{"formula": "Pd7 Se4", "sg": "P2_12_12", "case": "neutral Se vacancy, lattice site 2a (0 0 0.67), μ_Se at the Se-rich limit", "xc": "r²SCAN", "defect formation enthalpy ΔHf [eV]": 2.05}
{"formula": "cementite-type Cr3C", "case": "neutral Cr vacancy, lattice site 8d, (x, y, z) = (0.18, 0.06, 0.66), μ_Cr at the Cr-rich limit", "xc": "r²SCAN", "defect formation enthalpy ΔHf [eV]": 1.71}